Task: estimate the HSE06 result for substitutional Si at the C site near the interface between SiO₂ and the polar faces of 4H-SiC (0.4 Å into the 4H-SiC from interface 2, the C face, (000-1), of 4H-SiC against SiO2, at a site bonded to 4 Si) (remark: one site in one model; one charge is only metastable; includes a wider rearrangement of the stack; this method missed its lab check; includes rebonding).
Answer: Franck–Condon level for +2 → +1 above the valence band top of 4H-SiC 1.61 eV, ionic relaxation energy in charge state +1 after a vertical transition from charge state +2 2.66 eV and configuration coordinate displacement ΔQ for the +2/+1 transition 12.0 amu^½ Å